Simulation summary

According to DFT (r2SCAN), Co47Ga16Bi (Fmm2) has a density of 9.08 g cm⁻³, an energy above the convex hull of competing phases of 51 meV per atom, a cohesive energy per atom of 4.26 eV/atom and a density of states at the Fermi energy of 0.59 per eV per atom.
At the DFT (r2SCAN) level, CuCr2S4 (Fd-3m, no. 227) shows a magnetic moment per atom of 0.73 Bohr magnetons per atom. When it is measured, the saturation moment per atom is 0.654 μB (normal spinel).
According to DFT (r2SCAN), Pr9In3N2 (P-3m1, no. 164) (remark: 4f moments left out) has a site magnetic moment (max.) of 0.09 μ_B, a Js of 0.00 T, an abs((N_↑ − N_↓)/(N_↑ + N_↓)) at EF of 0.00 % and an E(lowest non-FM order) − E(FM) of -24 meV per magnetic atom.
At the DFT (r2SCAN) level, Li7Ti11O24 (C2/m) shows a bulk modulus B of 127 GPa.
At the an optimally tuned hybrid (PBE-based) level, ordered Mg0.4Cd0.2Zn0.4Se (I-4m2, no. 119) shows a tuned short-range Fock exchange fraction α of 34.5 % and a spread of the Wannier function used for tuning of 2.91 Å².
At the r²SCAN+rVV10 level, Cd2Tl5 (I4/mmm, no. 139) shows an elongation of the Wulff shape of 1, a flatness of the Wulff polyhedron of 1.19, a Wulff-averaged surface energy of 0.524 J/m2, an energy of formation for a particle 5 nanometres in size of 0.138 eV/atom and a particle sphericity from the Wulff construction of 0.96.
According to DFT (r2SCAN), a (310)-oriented surface of V3Te (Pm-3n, no. 223) has a work function of 3.76 eV.
According to r²SCAN+rVV10, Ba7Bi3O2 (I4/mmm, no. 139) has an E_form of -1.73 eV/atom.
According to DFT (r2SCAN), gamma-brass Fe2Zn11 has a modulus of rigidity (G) of 52 GPa and a Young modulus of 134 GPa.
At the DFT (r2SCAN) level, a (211)-oriented surface of Pd2AgAl (Fm-3m, no. 225) shows a γ_surf of 1.41 J/m2.
According to DFT (r2SCAN), Ag2CdSiS4 (I-42m, no. 121) has a density of 4.51 g cm⁻³, an energy above the convex hull of competing phases of 14 meV per atom and a cohesive energy per atom of 3.47 eV/atom.
According to a calculation of effective masses (r²SCAN on HSE06's structure, without spin-orbit coupling), CuMg2GaS4 (I-42m, no. 121) has an electron density-of-states effective mass of 0.25 m0, a density of states effective mass of holes mdh of 7.13 m0, a ⟨mh*⟩ of 5.27 m0, a minimum energy separation to the next conduction band for states near the CBM of 0.69 eV, a m*e along the lightest axis of 0.25 m0 and an electron effective mass in the heaviest direction of 0.28 m0.
According to hybrid DFT (HSE06), Na2ZrGeO5 (P21/c, no. 14) has a computed energy gap of 5.22 eV.
At the DFT (r2SCAN) level, orthorhombic CrAs (spin polarization neglected) shows an E_form of -0.02 eV/atom.
According to DFT (r2SCAN), KErW2O8 (C2/c, no. 15) has a modulus of rigidity (G) of 45 GPa and a Young modulus of 117 GPa.
According to PBEsol ΔSCF, Ca2AlF7 (Pnma, no. 62) has a Stokes shift energy of trivalent cerium of 0.12 eV.
At the r²SCAN+rVV10 level, SrSn2As2 (R-3m) shows an E_form of -0.66 eV/atom.
At the DFT (r2SCAN) level, ThGe (Pnma, no. 62) shows an average energy of a set of vacancies of 2.29 eV.
According to DFT (r2SCAN), ordered BeGeAs0.5P1.5 (C2, no. 5) has an electronic contribution to the dielectric constant from r2SCAN of 9.96.
At the DFT (r2SCAN) level, Ba4AgAuO6 (Cmcm, no. 63) shows a density of 7.16 g cm⁻³, an energy above the convex hull of competing phases of -18 meV per atom and a cohesive energy per atom of 4.70 eV/atom.
According to hybrid DFT (HSE06), Sc2Ti2O7 (C2/m, no. 12) has a valence band complexity factor Nv*K* from HSE06 of 4.6, a HSE06 hole effective mass along the lightest direction of 0.80 m0, a maximum effective mass of holes over all directions with the HSE06 hybrid functional of 4.76 m0, a minimum same-k energy spacing between the topmost valence band and the next near the valence band maximum in HSE06 of 0.16 eV, an assured Nv*K* for holes (HSE06) of 1.4 and an assured hole density-of-states effective mass (HSE06) of 1.96 m0.
According to DFT (r2SCAN), a (301)-oriented surface of LuPt8 (I4/mmm, no. 139) has a γ_surf of 1.66 J/m2.
According to r²SCAN+rVV10, a (301)-oriented surface of LaOs4Sb12 (Im-3, no. 204) has a γ_surf of 1.34 J/m2.
According to r²SCAN, from the Fermi surface, tetragonal WSi2 has an average plasma frequency of 2.73 eV. As measured, it has a plasma energy of 1.8 eV (along c, optical).